{"compound": "MgCs2Cl4 (100) surface", "space_group": "I4/mmm", "system": "5.1 Å film", "method": "r2SCAN", "electron affinity (EA) [eV]": 0.91}
{"compound": "InSnCrF6", "space_group": "P3", "system": "sheet, 2 layers", "method": "MS1", "remark": "doubtful", "electron affinity (EA) [eV]": 6.75}
{"compound": "Hg3STe2 (100) surface", "space_group": "Imm2", "system": "4.5 Å film", "method": "LDA", "electron affinity (EA) [eV]": 3.81}
{"compound": "ScLuY2O6 (010) surface", "space_group": "P2_1/c", "system": "10.9 Å film", "method": "r²SCAN+D3(BJ)-ATM", "electron affinity (EA) [eV]": 1.83}
{"compound": "ordered PtS0.5Se1.5", "system": "neutral Pt antisite on the Se site (site 1 of 2) in a sheet, 24-atom cell", "method": "rVV10", "electron affinity (EA) [eV]": 4.56}
{"compound": "Tl3SeF (010) surface", "space_group": "P2_1/m", "system": "6.3 Å film", "method": "AM05", "electron affinity (EA) [eV]": 3.01}
{"compound": "ordered Hg0.25Zn0.75Se (11-20) surface", "space_group": "P3m1", "system": "6.1 Å film", "method": "PBEsol", "electron affinity (EA) [eV]": 4.00}
{"compound": "MnK2Cl4Br2 (101) surface", "space_group": "I4/mmm", "system": "22.6 Å film", "method": "vdW-DF2", "electron affinity (EA) [eV]": 5.70}